Simulation summary

Crystal  Symmetry  System  Theory  Remark  Result
gaseous C3F8  -  name: octafluoropropane  binary-encounter-Bethe (BEB) theory on G0W0 levels//ωB97X-D3(BJ)  this method missed its lab check  peak total electron-impact ionization cross section 13.2 Å²
hafnium zirconium oxide HfZrO₄  Pc  H–W defect pair (Hᵢ–W_Hf), polar orthorhombic phase, Hf and Zr in alternate (001) planes, charge -2, C1 symmetry, local vibrational mode: the highest of 3, mainly a stretch of W-H  PBEsol at r2SCAN's lattice  -  harmonic wavenumber 1912 cm-1
SiO₂/4H-SiC stack with (0001) and (000-1) interfaces  -  Si atom (bonded to 3 O at 1.60 to 1.66 Å and 1 C at 2.03 Å; 1.2 Å from the defect's centre; 1.1 Å into the amorphous SiO2 from the interface at the C face (000-1) of 4H-SiC) at an O vacancy (charge 0; 0.7 Å into the amorphous SiO2 from the interface at the C face (000-1) of 4H-SiC) in a stack  PBEsol ΔSCF on HSE06 geometries  atoms' shifts narrowly missed their lab check; one small model of the interface; the frozen core made Si's shifts 12% too large in test molecules  core-level Si 2p binding-energy shift (relative to the same atom without the defect) -0.30 eV; initial-state part of the Si 2p shift (relative to the same atom without the defect) 0.09 eV; final-state (screening) part of the Si 2p shift (relative to the same atom without the defect) -0.39 eV
CuAu-type InGaAs₂  -  vacancy–Sn defect pair (V_Ga–Sn_In), In and Ga in alternate (001) planes (the real alloy is mostly random), charge -2, atom: As with 1 Ga at 2.42 Å and 2 In at 2.60 Å, 2.2 Å from the defect  PBEsol ΔSCF on r2SCAN geometries  such values missed their lab check; one k-point can split like atoms by about 0.3 eV  core-level As 3d binding-energy shift (relative to the perfect crystal) -0.91 eV
single Co adatom on the Ta(110) surface whose outermost layer is one-quarter Cu  -  -  transition-state theory on RPBE with r2SCAN+rVV10's prefactor  not checked against measurements; the adatom is metastable, as it's lower once it enters or rearranges the surface; functionals disagree on its spin; the added element's arrangement is assumed; the prefactor is assumed, and may be tenfold off  rate per path of exchange with a surface atom (25 °C) 160 s⁻¹; rate per path of exchange with a surface atom (100 °C) 21000 s⁻¹; rate per path of exchange with a surface atom (250 °C) 5.4e+06 s⁻¹; rate per path of exchange with a surface atom (400 °C) 1.2e+08 s⁻¹
ruthenium oxide RuO₂  P4₂/mnm  S hopping between interstitial positions, at the highest saddle for diffusion in three dimensions, S next to 3 O, host Ru displaced off the lattice sites  r²SCAN  run without spin, though r2SCAN would give the crystal moments  Bader charge of S 1.41 e; Bader volume of S 9.7 Å³
monoclinic Ga₂O₃  -  F–Ca defect pair (F_O–Ca_Ga), charge +1, spin 1/2, on the O site with 3 Ga at a mean 1.91 Å and the Ga site with 6 O at a mean 2.00 Å, about C1 symmetry, nucleus: Ga with 6 O at 1.94 to 2.08 Å, 4.4 Å from the atom with the most spin  r2SCAN on HSE06 geometries  -  quadrupole coupling eQVzz/h of ⁶⁹Ga 11.7 MHz; net spin on the atom (in its Voronoi cell) 0.000 electrons
amorphous indium-gallium oxide (1:5 In:Ga)  -  Ga atom (bonded to 5 O; 3.63 Å from the defect) at interstitial H (charge -1; as a hydroxyl; nearest metals In at 2.5 Å, Ga at 2.6 Å, Ga at 2.6 Å, In at 3.0 Å and Ga at 3.2 Å)  LAK on r2SCAN geometries  such values missed their lab check; a learned potential made the glass; metals trap two of the electrons, and in HSE06 such forms are almost never as stable as charge +1  quadrupole coupling C_Q of ⁷¹Ga 25.2 MHz